We ran r2SCAN+rVV10 on C17H12Br2N4O2S (P-1) and found that its hull distance is 321 meV per atom, its cohesion energy is 5.05 eV per atom and its crystallographic density Dx is 1.93 g/cm3.